We ran r²SCAN on Al4Au3Ca2In [P-4m2] and found that its CIELAB lightness L* is 80, its a* (CIELAB colour) is 2, its CIELAB b* is 5 and its CIELAB chroma is 5. When Cu2MgY2 [Cmmm] is calculated with r²SCAN, the Y 4d PDOS at EF (states/eV/Y atom) is 1.17 and the Cu 3d PDOS at EF (states/eV/Cu atom) is 0.059. We ran r²SCAN on Mg2IrPd [P4/mmm] and found that its (ρλ)_max (worst transport axis) is 15.4 ×10⁻¹⁶ Ω m². We ran r²SCAN+U on TlMn3(CO3)4 [R32] and found that its magnetization is 0.72 T and its spin polarization at the Fermi level is 96 %. We ran r²SCAN+rVV10 on Br8H2OsTl [C2/m] and found that its 6s orbital population per Tl atom (occupied states) is 1.9, its occupied Tl 6s band center relative to the valence band maximum is -3.72 eV, its 6p orbital population per Tl atom (occupied states) is 0.8, its 5d orbital population per Os atom (occupied states) is 6.1, its occupied Os 5d band center relative to the valence band maximum is -3.61 eV and its 1s orbital population per H atom (occupied states) is 0.6. We ran r²SCAN on Fe2NiV [P4/mmm] and found that its C11 is 218 GPa, its C12 is 161 GPa, its C13 is 143 GPa, its C33 is 227 GPa, its C44 is 138 GPa and its C66 is 147 GPa. We ran r²SCAN on Co2Y2Zn3 [C2/m] and found that its mean Bader basin volume V_Bader of Y is 15.9 Å³, its mean Bader basin volume V_Bader of Co is 18.3 Å³ and its mean Bader basin volume V_Bader of Zn is 17.9 Å³. When Cs4BaNp3O12 [Im-3m] is calculated with r²SCAN+U, the mean Bader basin volume V_Bader of Cs is 29.6 Å³, the mean Bader basin volume V_Bader of Ba is 22.8 Å³, the mean Bader basin volume V_Bader of Np is 14.4 Å³ and the mean Bader basin volume V_Bader of O is 14.5 Å³.